Computed values

1. HgSTeZn in P3m1: PET-OMAD-S+D3(BJ) (machine-learned potential) modulus of rigidity (Hill average) 11.59 GPa, Young's modulus E in the Hill approximation 32.38 GPa, stiffness matrix element C11 58.66 GPa, stiffness matrix element C12 47.09 GPa, stiffness matrix element C13 38.51 GPa, stiffness matrix element C33 116.7 GPa